formula & space group & case & method & remark & computed band gap [eV] \\
\hline
MgTi$_{2}$Cr intermetallic & P4/mmm, No. 123 & keeping the MgTi$_{2}$Mo lattice & LDA (VWN)+SOC & - & 0.00 \\
HgZn$_{3}$S$_{3}$Se & Amm2, No. 38 & - & MS0 & - & 1.33 \\
VAgLiKTe$_{4}$ & I$\bar{4}$, No. 82 & - & r2SCANh & - & 0.56 \\
Zr$_{2}$SiAsTe$_{2}$ & P$\bar{4}$m2, No. 115 & ε$_{biax}$ = +1.5% in the (001) plane & HSE06+D3(BJ) & doubtful: it relaxed to a cell whose proportions differ from the given one's by over 8% & 0.00 \\
HfV$_{2}$N$_{3}$ (hafnium vanadium nitride) & P$\bar{6}$m2, No. 187 & - & PBEsol+DMFT & - & 0.00 \\
Pb3SrO4 & Pm-3m & - & HSE06 hybrid DFT & - & 0.00 \\
Sr$_{2}$MgCdAl$_{8}$ intermetallic & Immm, No. 71 & - & HISS & - & 0.00 \\
Hf$_{2}$GaC (hafnium gallium carbide) & R$\bar{3}$m, No. 166 & keeping the Ti$_{2}$GaC lattice & optB86b-vdW & - & 0.00 \\